First-principles data

At the HSE level, a beryllium substitutional on boron complexed with a carbon substitutional on boron in zinc-blende BN (global-minimum configuration found for each charge state) (remark: the pair may not be bound; not checked against measurements) shows a transition level above the valence band top at a hydrostatic volume change of +1.5% (0/-2) of 5.642 eV, a transition level above the valence band top at -1% strain under uniaxial stress along [110] in the most favourable orientation (0/-2) of 5.698 eV and a transition level above the valence band top at +1% strain under uniaxial stress along [110] in the most favourable orientation (0/-2) of 5.615 eV.